Calculated properties

LiTiSCl3 (#162), carriers: electrons; HSE (remark: or more); largest principal electron effective mass (HSE06) 50 m_0